DFT results

r2SCAN on r2SCAN+rVV10 geometries predicts that reacted SnCl4 (split into Sn (on Ru) and 4 × Cl (on Ru)) on bare Ru(0001) surface (θ = 0.99 nm⁻²) (remark: other products may be lower) has a work function of the adsorbate-covered surface of 4.83 eV.

r2SCAN on r2SCAN+rVV10 geometries predicts that intact adsorbed SiMe3(NMe2) on bare TiN(100) (coverage 0.86 per nm²) has a work function of the adsorbate-covered surface of 2.05 eV.

r2SCAN on r2SCAN+rVV10 geometries predicts that the adsorbed product of the step MoO2Cl* → MoO2* + Cl* (earlier: MoO2Cl2 dissociates at its bond to Cl) on bare Rh(111) surface (θ = 1.01 nm⁻²) (remark: the product may have lower forms) has a work function of the adsorbate-covered surface of 5.76 eV.

r2SCAN on r2SCAN+rVV10 geometries predicts that reacted GaCl3 (split into ClGa (on Cu) and 2 × Cl (on Cu)) on bare Cu(111) (coverage 1.14 per nm²) (remark: other products may be lower) has a work function of the adsorbate-covered surface of 5.38 eV.